Simulation summary

When splitting of CH2CCH* into CH2C* + CH* on the mixed aluminum/scandium-terminated Al3Sc(111) surface is calculated with optB88-vdW//rev-vdW-DF2 (remark: not checked against measurements), the reaction energy at infinite separation of the adsorbed species is 0.20 eV. When an O vacancy in amorphous In-Ga oxide (In:Ga = 2:1) (180-atom sample no. 6, Fermi level at the conduction band minimum, against ½O2) is calculated with HISS (remark: a learned potential made the glass; not checked against measurements), the site-minimum formation energy, charge 0 is 2.75 eV. When a stack of MoS2, WS2 and WS2 (bottom to top) in AbA BcB AbA stacking (stacking listed bottom to top, anions in uppercase, layers strained to a common in-plane lattice constant) is calculated with DFT (LDA) (remark: not checked against measurements), the vdW gap d_vdW between layers 1 and 2 from the bottom (atomic plane to atomic plane) is 2.918 Å and the vdW gap d_vdW between layers 2 and 3 from the bottom (atomic plane to atomic plane) is 2.938 Å. We ran PBEsol ΔSCF on r²SCAN+rVV10 geometries on an N atom (in C2H6N; bonded to 2 C, and to 2 W of the surface) of the adsorbed product of the step SiMe3* → SiMe2* + Me* (earlier: SiMe3(NMe2) dissociates at its bond to NMe2) on clean W(110) (surface coverage 0.88 nm⁻²) (remark: its lab check passed, but had no case like this; the product may have lower forms) and found that its N 1s XPS peak position on a Fermi-referenced binding-energy scale calibrated with one measured line is 398.82 eV. When Mo(CO)6 adsorbed on a full inhibitor layer of trimethylamine (bound by NMe3 → C3H8N* + ½ H2; 3.3 per nm²), less one molecule per cell, on clean Mo(110) (1.54 nm² supercell) is calculated with transition-state theory on r²SCAN+rVV10 (remark: not checked against measurements; with estimated vibrations), the Arrhenius activation energy Ea,des for desorption of the intact molecule, T = 250 °C is 0.78 eV, the log10 of the attempt frequency for molecular desorption in s⁻¹ at 250 °C is 20.5, the log10 of the molecular desorption rate constant in s⁻¹ at 150 °C is 11.2 and the log10 of the molecular desorption rate constant in s⁻¹ at 250 °C is 13.0. When an isolated pair of neutral Xe and Os atoms (lowest electronic state found, classical scattering by the repulsive part of the potential, by centre-of-mass energy) is calculated with scalar-relativistic LDA (remark: not checked against measurements), the momentum transfer cross-section σmt at a collision energy of 100 eV is 5.75 Å², the momentum transfer cross-section σmt at a collision energy of 300 eV is 3.79 Å², the momentum transfer cross-section σmt at a collision energy of 1000 eV is 2.19 Å² and the momentum transfer cross-section σmt at a collision energy of 3000 eV is 1.24 Å². When the reaction N-H* + HfCl4 → N-HfCl3* + HCl on OH- and NH-terminated β-Si3N4(0001) (6.0 OH/nm², 6.0 NH/nm²) (supercell area 1.50 nm², p_gas = 10 Pa) is calculated with transition-state theory on ωB97M-V//r²SCAN+rVV10 (remark: r2SCAN+rVV10 missed its lab check on sticking probabilities; a higher saddle may lie on the way; a lower path may exist; includes a surface proton's move; other bonds change too; the slab has a lower form; with estimated vibrations), the log₁₀ of the net reaction rate per surface site (s⁻¹) at 150 °C, side reactions ignored is -18.3, the log₁₀ of the net reaction rate per surface site (s⁻¹) at 250 °C, side reactions ignored is -12.5, the log₁₀ of the net reaction rate per surface site (s⁻¹) at 350 °C, side reactions ignored is -9.3 and the log₁₀ of the net reaction rate per surface site (s⁻¹) at 450 °C, side reactions ignored is -8.0. When gaseous IrF(NH2) (name: amidofluoroiridium) is calculated with ωB97M-V//ωB97X-D3(BJ) (remark: a ground state's spin is unsure), the Ir 6s character of the vertically ionized orbital is 48 %, the Ir 5d character of the vertically ionized orbital is 44 %, the N 2p character of the vertically ionized orbital is 4 % and the r_rms of the orbital vacated on vertical ionisation is 1.4 Å. We ran DFT-r2SCAN on the W/TaN/W sandwich with bcc (110) metal and a 7-plane, N-terminated B1 TaN(111) interlayer (bottom layer first, near-coincidence cell with 6, 5 and 6 surface unit cells, strain no more than 1.3%, twist angles between neighbouring crystals' close-packed directions θ1 = 19°, θ2 = 19°) (remark: an idealized interface; a lower structure may exist) and found that its interlayer spacing between the TaN and the upper W is 1.73 Å, its minimum N-W distance at the interface between the TaN and the upper W is 2.03 Å and its minimum Ta-W distance at the interface between the TaN and the upper W is 2.74 Å. We ran RPBE on pseudomorphic Re on Fe(100) (remark: the same calculation in r2SCAN+rVV10 missed its lab check on wetting) and found that its differential formation energy per atom of monolayer 1, unstrained bulk metal reference (wetting if negative) is 0.65 eV, its film growth energy per atom for monolayer 2, referenced to the relaxed bulk metal is 0.13 eV, its film growth energy per atom for monolayer 3, referenced to the relaxed bulk metal is 0.13 eV, its surface energy change Δγ at 1 ML, with the film metal referenced to its bulk is 1.28 J m-2, its energy released per atom on forming the first monolayer from free gas-phase atoms (positive if exothermic) is 6.39 eV and its burial energy per atom of the first monolayer, below the substrate's top layer is -0.38 eV. When the transition state of the gas-phase protolysis SiH2I2 + HI → SiHI3 + H2 (singlet path) is calculated with ωB97X-D3(BJ), the length of the Si-H bond being cleaved is 1.68 Å, the MBO of the breaking Si–H bond is 0.41, the length of the H-I bond being cleaved is 2.08 Å, the MBO of the breaking H–I bond is 0.26, the interatomic distance R(Si-I) of the incipient bond is 2.83 Å and the Si–I Mayer bond order (forming bond) is 0.66. When 1.0×10²¹ cm⁻³ Sb-doped SiC (polytype 4H, P63mc, C-site dopant fraction 2.08%) (periodic supercell, dopant charge state q = 0, h site next to 4 Si, undoped r2SCAN cell parameters, site point group 3m, SOC not included) is calculated with DFT-r2SCAN (remark: the same calculation in HSE06 missed its lab check; another form is close in energy, and other methods may prefer it), the optical effective mass of the conduction electrons is 0.435 mₑ and the bare plasma frequency ωp is 1.79 eV. When Sr-doped monoclinic Hf0.5Zr0.5O2 (P21/c) with Sr on 3.12% of cation sites and charge-compensating vacancies on 1.56% of O sites (lattice-matched to the polar phase's (001) plane under +1% biaxial strain, own minimum-energy orientation, cation disorder from a single Zr16Hf15SrO63 SQS) is calculated with DFT-r2SCAN (remark: not checked against measurements), the shortest cell edge in the pseudocubic setting is 5.108 Å, the intermediate-length cell edge in the pseudocubic setting is 5.271 Å and the longest pseudocubic lattice parameter is 5.331 Å. We ran LAK on r²SCAN geometries on Al-substituted 4H-SiC (P63mc, dopant concentration 7.6×10²⁰ cm⁻³, 1.56% of C positions) (periodic supercell, dopant charge state q = 0, h site next to 4 Si, undoped r2SCAN cell parameters, site point group 3m, SOC not included) (remark: not checked against measurements; another form is close in energy, and other methods may prefer it) and found that its magnetic moment per dopant atom is 1 Bohr magnetons, its spin magnetic moment at the Al site is 0.15 Bohr magnetons and its magnetization on the sites adjacent to Al is 0.20 Bohr magnetons. We ran rev-vdW-DF2 on NHN(ads) → NH(ads) + N(ads) on the Ni(111) surface and found that its stretched N–N distance of the dissociating bond in the transition state is 1.74 Å, its absolute value of the transition-state imaginary frequency, frozen slab is 562 cm-1, its total net Bader charge of the adsorbed species in the TS geometry is -1.02 e and its zero-point vibrational energy correction to the forward reaction barrier is -0.02 eV. We ran RPBE on rescaled r²SCAN geometries on cleavage through a sheet of Sn on Cu sites in the (110) plane of Cu (space group Fm-3m) (Sn coverage 2.77 atoms nm⁻² or 1 per 4 primitive 1×1 cells, no net cell charge, cleavage through a 1.26 Å interlayer gap) (remark: not checked against measurements) and found that its change in unrelaxed cleavage energy per Sn atom with respect to the pristine crystal is -1.08 eV, its peak cohesive stress in unrelaxed cleavage, approximated by the stress at r2SCAN's peak-stress opening is 14.5 GPa and its relative change in peak traction compared with the pure crystal, estimated at the r2SCAN peak opening is -17.0 %.